Calculations on the reaction ZrCl4* + AlCl2* → AlCl3* + ZrCl3* on Al-terminated D023-ZrAl3(110) with rev-vdW-DF2 (remark: close to its periodic image, so may depend on the cell's size) yield a Zr–Cl distance in the transition state, breaking bond of 3.64 angstrom, a r(Cl···Al) of the newly forming bond in the transition structure of 2.20 angstrom, a rigid-slab imaginary frequency at the first-order saddle point, given as a positive number of 28 cm⁻¹, a net adsorbate charge at the transition state from Bader analysis of -1.70 e and a zero-point energy contribution to the forward activation barrier of 0.00 eV.